Computed values

r²SCAN run on Fe₂Mn₇O₆ in No. 12, on the lattice of Mn7Ga2O6 finished: density of states N(E) averaged over approximately E_F ± 0.4 eV = 0.349 states/eV per atom, spin polarization ratio near the Fermi energy = -34.09 %, max. atomic spin moment m_s = 3.750 Bohr magnetons
SCAN run on Al₂Cd₅ in No. 15 (remark: doubtful) finished: density of states N(E) averaged over approximately E_F ± 0.4 eV = 0.341 states/eV per atom
HSE06 run on CrTi₅N₆ in No. 12 (remark: not the ground state) finished: density of states N(E) averaged over approximately E_F ± 0.4 eV = 0.256 states/eV per atom, spin polarization ratio near the Fermi energy = -6.12 %, max. atomic spin moment m_s = 2.438 Bohr magnetons
PBEsol run on Ni₄In in No. 71, spins alternating (010) planes finished: density of states N(E) averaged over approximately E_F ± 0.4 eV = 1.535 states/eV per atom, max. atomic spin moment m_s = 0.000 Bohr magnetons, relative energy E_rel (FM-initialized state taken as zero) = 7.18 meV per Ni atom
r²SCAN run on ZnPdLa in No. 62, +1% uniaxial strain along [001] finished: density of states N(E) averaged over approximately E_F ± 0.4 eV = 0.622 states/eV per atom, strain energy E_s = 0.103 meV atom⁻¹, uniaxial stress (+ tensile, − compressive) = 0.307 GPa
r²SCAN run on Sn₃AuPd₁₂ in No. 123, -2% uniaxial strain along [001] finished: density of states N(E) averaged over approximately E_F ± 0.4 eV = 0.660 states/eV per atom, strain energy E_s = 1.689 meV atom⁻¹, uniaxial stress (+ tensile, − compressive) = -1.631 GPa
PBEsol run on CoNi3Ge2 in P3m1 finished: density of states N(E) averaged over approximately E_F ± 0.4 eV = 0.691 states/eV per atom
v2-sregTM run on Rh₅Ru₅Cr₂ in No. 47 finished: density of states N(E) averaged over approximately E_F ± 0.4 eV = 1.153 states/eV per atom
LDA run on Sn₃Cd₄S₇ in No. 44 finished: density of states N(E) averaged over approximately E_F ± 0.4 eV = 0.135 states/eV per atom
BEEF-vdW run on GaCoMo₄S₈ in No. 216 finished: density of states N(E) averaged over approximately E_F ± 0.4 eV = 0.439 states/eV per atom, spin polarization ratio near the Fermi energy = -32.73 %, max. atomic spin moment m_s = 0.784 Bohr magnetons
BEEF-vdW run on Cu₃W in No. 59, on the lattice of TiCu3 finished: density of states N(E) averaged over approximately E_F ± 0.4 eV = 0.815 states/eV per atom
rev-vdW-DF2 run on 1T''-vanadium ditelluride in No. 12 finished: density of states N(E) averaged over approximately E_F ± 0.4 eV = 0.674 states/eV per atom
rVV10 run on Ti₃Zr₃C₂N₄ in No. 25, +2.4% uniaxial strain along [010] finished: density of states N(E) averaged over approximately E_F ± 0.4 eV = 0.361 states/eV per atom
PBEsol run on CoGe₂ (cobalt digermanide) in No. 64, +1.5% biaxial strain in the (100) plane finished: density of states N(E) averaged over approximately E_F ± 0.4 eV = 0.471 states/eV per atom, strain energy E_s = 4.933 meV atom⁻¹, average in-plane stress (tensile positive) = 3.793 GPa
PBEsol+SOC run on Pd₃Se₄ in No. 227, on the lattice of Mn3Se4 finished: density of states N(E) averaged over approximately E_F ± 0.4 eV = 0.555 states/eV per atom
HISS run on GaAlSr₆O₂ in No. 123, P4/mmm order with 33% unlike pairs finished: density of states N(E) averaged over approximately E_F ± 0.4 eV = 0.572 states/eV per atom
r²SCAN-L run on Al2BN2P in P3m1 finished: density of states N(E) averaged over approximately E_F ± 0.4 eV = 0.121 states/eV per atom
r²SCAN run on In₆PBi₂Sb₃ in No. 8, +3% uniaxial strain along [001], other dimensions held finished: density of states N(E) averaged over approximately E_F ± 0.4 eV = 0.081 states/eV per atom, strain energy E_s = 6.766 meV atom⁻¹, uniaxial stress (+ tensile, − compressive) = 2.057 GPa
r²SCAN run on Al₂CdZnCu₄Te₈ in No. 38, -1% biaxial strain in the (001) plane finished: density of states N(E) averaged over approximately E_F ± 0.4 eV = 0.443 states/eV per atom, strain energy E_s = 0.727 meV atom⁻¹, average in-plane stress (tensile positive) = -0.538 GPa
HSE06 run on Zn₄FeSc₂Ge₂ in No. 139, spins ferromagnetic finished: density of states N(E) averaged over approximately E_F ± 0.4 eV = 0.283 states/eV per atom, spin polarization ratio near the Fermi energy = -15.32 %, max. atomic spin moment m_s = 2.808 Bohr magnetons
r²SCAN run on GaAlCo₁₂Ta₂ in No. 139 finished: density of states N(E) averaged over approximately E_F ± 0.4 eV = 0.819 states/eV per atom, spin polarization ratio near the Fermi energy = -73.98 %, max. atomic spin moment m_s = 1.782 Bohr magnetons
LDA run on Mg2HgO3 in P2/m finished: density of states N(E) averaged over approximately E_F ± 0.4 eV = 0.133 states/eV per atom
HSE06 run on GaMg₂ in No. 190 finished: density of states N(E) averaged over approximately E_F ± 0.4 eV = 0.272 states/eV per atom
r²SCAN run on Nb₃GeO₆ in No. 182, +0.8% biaxial strain in the (0001) plane finished: density of states N(E) averaged over approximately E_F ± 0.4 eV = 0.446 states/eV per atom, strain energy E_s = 2.161 meV atom⁻¹, average in-plane stress (tensile positive) = 3.541 GPa